DFT results

| Formula | System | Functional | Remark | Result |
|---|---|---|---|---|
| α-quartz SiO₂(0001) surface with 9.7 geminal OH groups per nm² | etch step (*O)2SiCl2 + HF(g) → (*O)SiCl2F + *OH (HF breaking the Si-O back bond), 1.44 nm² slab model | HSE06-D3(BJ)//r²SCAN+rVV10 | - | calculated HOMO–LUMO gap of the thin slab before the step, including surface states 7.43 eV; slab HOMO energy vs. vacuum before the reaction step -9.07 eV; slab LUMO energy vs. vacuum before the reaction step -1.65 eV; calculated gap between the highest occupied and lowest unoccupied levels of the thin slab at the TS, including surface states 7.16 eV; calculated gap between the highest occupied and lowest unoccupied levels of the thin slab with adsorbed products, including surface states 7.24 eV |
| aqueous conversion of [Si(C6H4O2)3]²⁻ (octahedral, singlet, ligand bound by 6 phenolic O) to [Si(C6H4O2)2(C6H5O2)(OH)]²⁻ (octahedral, singlet, ligand bound by 5 phenolic O, protonated at phenolic O) | balanced by liquid water; ligand, in any protonation state: catecholate | ωB97M-V/SMD//B3LYP-D4 with no outer waters | not checked against measurements | change in standard Gibbs free energy at 25 °C 30.8 kJ/mol |
| (100) surface of β-ZrF₄ | reaction Zr(CH3)* + 3 F* → Zr vacancy + ZrF3(CH3)(g) at a top Zr atom (originally bonded to 6 F), A = 1.54 nm² per surface cell | r²SCAN+rVV10 | not checked against measurements | etch product desorption energy 3.42 eV |
| free-standing Hf₀.₅Zr₀.₅O₂ slab (parent phase: monoclinic P21/c, orientation: (-101), cation layers: 8) | Hf and Zr planes interleaved one by one, 2×1 periodic cell, both faces bare | r²SCAN+rVV10 | not checked against measurements | size of the in-plane polar shift between the cation and anion sublattices in the middle of the film 0.043 Å; magnitude of the cation off-centring relative to the anions, perpendicular to the surface, at the centre of the film 0.000 Å |